DFT results

Crystal	Symmetry	Theory	Remark	Mixing enthalpy with respect to Cmm2 PbSi$_3$C$_2$Ge$_2$ and Cmm2 PbTa$_3$C$_2$Ge$_2$ [meV/atom]
C$_2$Ge$_2$PbSi$_2$Ta	No. 3	SCAN	doubtful: it includes the strain energy of another functional's geometry	17.30